Computed values

Q: What does r2SCAN meta-GGA give for La2O2Te in I4/mmm, No. 139 (ε_[110] = +0.75%, uniaxial)?
A: The mean transverse strain is -0.193 %.

Task: estimate the r2SCAN meta-GGA result for delafossite ScCuO2 in R-3m (-2.4% uniaxial strain along [0001]).
Answer: mean transverse strain 0.919 %

Q: What does HSE06 hybrid DFT give for ordered CuIn0.5Al0.5S2 in I-42m, No. 121 (ε_[001] = -4.5%, uniaxial)?
A: The mean transverse strain is 1.656 %.

Q: What does HSE06 hybrid DFT give for Cd3Zn3SeTe5 in P3m1, No. 156 (ε_[0001] = +2%, uniaxial)?
A: The mean transverse strain is -0.541 %.